Calculated properties

Calculations on cubic PdRu₃(111) surface in Pm3̄m (13.1 Å film) with r2SCAN+rVV10 (remark: doubtful) yield a near-Fermi-level density of states (DOS, window half-width ≈ 0.2 eV) of 1.237 states/eV per atom.
Calculations on trigonal Sc₂Ge₂Se₅ in P3̄m1 with DFT-LDA yield a formation energy of -1.03 eV atom⁻¹.
With r2SCAN meta-GGA, we obtain for the (11-20) surface of CuPt-ordered InGaP2 in R3m (8.0 Å film) an electron affinity χ of 3.97 eV.
With DFT (PBEsol), we obtain for orthorhombic ScMgAlO₄ in Imma a computed band gap of 4.25 eV.
With r2SCAN meta-GGA, we obtain for Cd2V2O7 in C2/m a G_H of 30.03 GPa, a Hill-averaged Young's modulus of 81.55 GPa, a ν_H of 0.358, a polycrystalline longitudinal elastic wave velocity v_l of 5.364 km s⁻¹, a polycrystalline shear wave velocity of 2.525 km s⁻¹ and an elastic Debye temperature θ_D of 350.6 K.
Measurements on SnO (P4/nmm) find an ionisation energy of 4.65 eV (film, p-type, measured in air, photoelectron spectroscopy in air). Calculations on a two-dimensional structure of orthorhombic SnO in Pnma (3 layers) with optB88-vdW yield an ionization potential (IP) of 5.13 eV.
Calculations on the (11-20) surface of AlCu in P-6m2 (4.1 Å film) with DFT (PBEsol) yield a vacuum work function of 4.44 eV.
Calculations on trigonal Ga₂AsSb(112̄0) surface in P3m1 (4.2 Å film) with DFT (PBE) yield an ionization potential (IP) of 5.24 eV.
Calculations on a two-dimensional structure of rhombohedral SnSb₂Se₂Te₂ in R3m (2 layers) with rev-vdW-DF2 yield an energy of cleavage of 0.46 J m⁻².
Calculations on a fluorine-on-oxygen substitution (F_O) (site 1 of 8) in triclinic Zn₂InAl₃O₈ in P1 (1 in 16) with DFT (PBEsol) yield an a-axis lattice constant of 3.184 Å, a unit-cell parameter b of 5.543 Å, a unit cell dimension c of 8.727 Å, a mean distance between the dopant and its 4 nearest neighbours of 2.236 Å and a relative variation of the volume per atom of 2.271 %.
With DFT (PBE), we obtain for hexagonal HfZrN₂(112̄0) surface in P6̄m2 (9.5 Å film) a near-Fermi-level density of states (DOS, window half-width ≈ 0.2 eV) of 0.508 states/eV per atom.
With DFT (PBE), we obtain for the (010) surface of HfTiS4 in Pc (17.9 Å film) a surface energy γ of 0.35 J m⁻².